Calculated properties

Co2Cu [P2/m], (001) surface plane, 6.1-Å-thick slab by rev-vdW-DF2 -> theoretical band gap E_g 0.00 eV